Computed values

* InP:Bi (F-43m, N_Bi = 6.1×10²⁰ cm⁻³, 3.12% of P sites), ordered neutral dopants, r2SCAN+rVV10 lattice parameters of the pristine host, spin-orbit coupling neglected: r²SCAN (remark: not checked against measurements) electron–dopant scattering potential (rms matrix element × cell volume) for states 0.93 Å⁻¹ apart and 0.90 eV from the band edge 60 eV Å³
* polar Pca2₁ phase of ZrO2 with 6.25 cat.% Ti, (001) film, +1% biaxial strain, Zr30Ti2O64 SQS cell, homogeneous polarization switching via the tetragonal phase: r2SCAN+rVV10 (remark: the tetragonal structure is distorted) transition-state volume per cation 34.25 Å3, calculated E_gap (at the transition state) 3.75 eV
* reaction CH2(a) → CH(a) + H(a) on IrSi(011), Si termination, b < a < c axis convention: optB88-vdW//rev-vdW-DF2 (remark: the same calculation in rev-vdW-DF2 missed its lab check) activation energy from the adsorbed reactant 1.28 eV
* AlN(10-10) with NH2 on every surface Al and H on every surface N, one per atom, reaction N-AlCl2* + NH3 → N-AlCl(NH2)* + HCl (co-reactant's ligand exchange; following N-H* + AlCl3 → N-AlCl2* + HCl; the grafted Al is bonded to one N and two NH2 of the surface), periodic surface cell, 0.93 nm²: RPBE//r2SCAN+rVV10 (remark: not checked against measurements) adsorption energy prior to reaction, negative for binding 0.01 eV, reaction energy ΔE, separated reactants → separated products 1.03 eV, ΔE_rxn from the separated reactants to the adsorbed products, prior to desorption 0.54 eV, energy required to desorb the gaseous product 0.49 eV
* the reaction Ti(N(CH3)2)(NH2)* → Ti(NH2)* + N(CH3)2* on N/Ti-terminated TiN(100): harmonic transition-state theory on RPBE//rev-vdW-DF2 lg(k_fwd/s⁻¹) at 200 °C -8.1, lg(k_fwd/s⁻¹) at 300 °C -4.4, lg(k_fwd/s⁻¹) at 400 °C -1.9, log10 of the reverse rate constant in s⁻¹ at 300 °C, per site at unit coverages 7.9
* neutral P atom interacting with a neutral Os atom in vacuum, lowest state found, referenced to the free atoms: scalar-relativistic r2SCAN (remark: not checked against measurements; lacks spin-orbit coupling, which matters here) pair interaction energy at an interatomic distance of 0.9 Å 194.8 eV, pair interaction energy at an interatomic distance of 1 Å 120.0 eV, pair interaction energy at an interatomic distance of 1.1 Å 73.60 eV, pair interaction energy at an interatomic distance of 1.2 Å 44.99 eV, pair interaction energy at an interatomic distance of 1.3 Å 26.92 eV, pair interaction energy at an interatomic distance of 1.4 Å 14.65 eV
* reaction SiCl* + H* → HCl* + Si* on Si-terminated NbSi2(10-12): rev-vdW-DF2 (remark: not checked against measurements) ΔE_rxn (species adsorbed separately) 1.57 eV
* Ta–N bond scission by HF(aq) in the TaO(OH)2-NHTaO(OH)2 cluster model of an oxidized Ta nitride surface, pathway with the entering group first bound to the metal, at 1 M etchant with 3 more explicit waters: PBE0-D3(BJ)/SMD//B3LYP-D4 (remark: this method missed its lab check; includes the metal's uptake of water; the metal may hold too few waters; forms with a further bridge, which can be much lower, were left out) Gibbs free energy of the reactant complex relative to the separated reactants at 25 °C -72.0 kJ mol⁻¹, free energy of TS1 (Ta–F formation with H transfer) relative to the isolated reactants at 25 °C 22.1 kJ mol⁻¹, ΔG of the intermediate vs. separated reactants (bond intact, new ligand other than H2O on the metal, 25 °C) -61.6 kJ mol⁻¹, ΔG(isolated reactants → transition state 2) for cleavage of the Ta–N bond at 25 °C 58.7 kJ mol⁻¹, Gibbs energy ΔG of the post-reactive complex relative to the reactants at infinite separation (25 °C) -165.0 kJ mol⁻¹